Computed values

PBEsol predicts that a neutral Ga-on-Al antisite defect in ZrGa2Al [I-4m2] (pure-element reservoirs, 36-atom supercell) has a formation energy of 0.02 eV.

OFR2 gives a Ge dopant on a Pt site in 1T-PtSe2 (substitution level 1/9) a density of states within about 0.4 eV of the Fermi level of 0.164 states/eV per atom.

HSE06 predicts that an I dopant on a Te site in Ni2AgTe3 [P-3m1] (substitution level 1/18) has a density of states within about 0.4 eV of the Fermi level of 0.167 states/eV per atom.

PBEsol gives the (0001) face of VMo6 [R-3m] (12.6-Å-thick slab) a work function of 4.09 eV.